trigonal ThIrAl in P31m, #157 / LDA / average DOS within approximately ±0.4 eV of the Fermi level 0.637 states/eV per atom